When the (001) surface of Fe2CoNi in Cmcm (8.2 Å film) is calculated with PET-OMat-S (machine-learned potential), the surface energy is 2.07 J/m2.